Computed values

Q: What does r²SCAN give for a B atom occupying a N lattice site (B_N) (next to 4 Ti and 2 Zr) in tetragonal zirconium titanium nitride ZrTi3N4 in I4/mmm (1/16 substitution)?
A: The near-Fermi-level density of states (DOS, window half-width ≈ 0.4 eV) is 0.386 states/eV per atom.